According to HSE06 hybrid DFT, Mg on Si's site in β-Si3N4 [P63/m] (charge 0, spin 1, about Cs symmetry) has a net spin on all the Mg atoms of 0.00 electrons, a net spin on all the N atoms of 2.00 electrons and a net spin on all the Si atoms of 0.00 electrons.
At the HSE06 hybrid DFT level, a phosphorus substitutional on oxygen in MgO (charge +1, spin 1, about D3d symmetry) shows a net spin on all the Mg atoms of 0.25 electrons, a net spin on all the O atoms of 0.58 electrons and a net spin on all the P atoms of 1.17 electrons.
At the r2SCAN on HSE06 geometries level, Mg on Si's site next to N on O's site in alpha-quartz SiO2 [P3221] (charge +1, spin 1, about C1 symmetry) shows a net spin on all the Mg atoms of 0.00 electrons, a net spin on all the N atoms of 1.36 electrons, a net spin on all the O atoms of 0.58 electrons and a net spin on all the Si atoms of 0.06 electrons.